CaLaMnNbO6 in P21 by r2SCAN+U => calculated bandgap energy 2.57 eV
YScZrO5 in P-1 by r2SCAN meta-GGA => calculated bandgap energy 4.45 eV
K3Mn5Al2Ti2O18 in P1 by r2SCAN+rVV10 => calculated bandgap energy 0.78 eV
Mn2GaAl(AsO4)4 in C2 by HSE06 hybrid DFT => calculated bandgap energy 3.72 eV
AlPO4 in P4/m by r2SCAN meta-GGA => calculated bandgap energy 5.01 eV [measured: AlPO4 (phase not stated): optical gap 8.1 eV]
2H-niobium(IV) sulfide in P63/mmc by HSE06 hybrid DFT => calculated bandgap energy 0.53 eV [measured: band gap 0 eV (2H, a metal, no gap)]
CdGaBiSe in P3m1 by r2SCAN+D4 => calculated bandgap energy 0.00 eV
MoSbO5 in Pc by HSE06+D3 => calculated bandgap energy 2.31 eV